First-principles data

[r2SCAN meta-GGA] Ba2EuReO6 (barium europium rhenium oxide) in I4/m, tetragonal: mean atoms-in-molecules (AIM) basin volume for Ba = 23.3 Å^3, mean atoms-in-molecules (AIM) basin volume for Eu = 15.3 Å^3, mean atoms-in-molecules (AIM) basin volume for Re = 9.6 Å^3, mean atoms-in-molecules (AIM) basin volume for O = 13.6 Å^3
[r2SCAN meta-GGA] Ti-V-Mo-Rh compound TiVMoRh in P4mm, tetragonal: mean atoms-in-molecules (AIM) basin volume for Ti = 9.7 Å^3, mean atoms-in-molecules (AIM) basin volume for V = 10.5 Å^3, mean atoms-in-molecules (AIM) basin volume for Mo = 18.3 Å^3, mean atoms-in-molecules (AIM) basin volume for Rh = 19.7 Å^3